First-principles data

Task: estimate the PET-OMAD-S (machine-learned potential) result for alpha-germanium(IV) nitride.
Answer: formation energy from the elements -0.2 eV/atom
In the lab, Ge3N4 (phase not stated) shows a formation enthalpy of -15.1 kcal/mol (298 K).

Task: estimate the r2SCAN+SOC result for Ga2Al3P3As2 (space group R3m) (remark: doubtful: it includes the strain energy of another functional's geometry).
Answer: formation energy from the elements -0.6 eV/atom

Q: What does DFT-PBEsol give for Pb4ZnS3Se2 (space group I4mm)?
A: The formation energy from the elements is -0.5 eV/atom.

Q: What does vdW-DF-cx give for Ti5Rh (space group P4/mmm) (remark: doubtful: it includes the strain energy of another functional's geometry)?
A: The formation energy from the elements is -0.3 eV/atom.

Q: What does DFT-PBEsol give for GaAlB2AsP3 (space group Pm)?
A: The formation energy from the elements is -0.2 eV/atom.

Q: What does DFT-HSE06 give for the calcium gallium telluride CaGa2Te4 (space group P-42m) (remark: doubtful: it includes the strain energy of another functional's geometry)?
A: The formation energy from the elements is -0.7 eV/atom.

Q: What does MACE-MPA-0 (machine-learned potential) give for zinc orthostannate (space group Cmmm)?
A: The formation energy from the elements is -1.6 eV/atom.

Q: What does DFT-HSE06 give for the lithium copper carbide LiCuC2 (space group P4/mmm)?
A: The formation energy from the elements is 0.3 eV/atom.

Task: estimate the DFT-PBEsol result for Li3Rh6Si2Ge (space group Immm).
Answer: formation energy from the elements -0.8 eV/atom

Task: estimate the SevenNet-l3i5 (machine-learned potential) result for the barium copper arsenide BaCuAs2 (space group Cmcm).
Answer: formation energy from the elements -0.6 eV/atom

Q: What does DFT (LDA) give for Sr2PtZnN (space group P4/mmm)?
A: The formation energy from the elements is -0.7 eV/atom.

Q: What does LAK give for rhombohedral iron trifluoride (remark: not the ground state; doubtful: it includes the strain energy of another functional's geometry)?
A: The formation energy from the elements is -2.8 eV/atom.
When it is measured, the formation enthalpy is -1042 kJ/mol (trigonal).

Task: estimate the DFT-r2SCAN result for the aluminum gallium telluride AlGa3Te6 (space group P1).
Answer: formation energy from the elements -0.4 eV/atom

Q: What does DFT-HSE06 give for Zr6Si2Al (space group P-62m) (remark: doubtful: it includes the strain energy of another functional's geometry)?
A: The formation energy from the elements is -0.6 eV/atom.

Q: What does DFT-r2SCAN give for RhPdCu6 (space group P4/mmm)?
A: The formation energy from the elements is 0.0 eV/atom.

Q: What does DFT-PBEsol give for the Nb-Fe compound NbFe4 (space group I4/mmm)?
A: The formation energy from the elements is 0.0 eV/atom.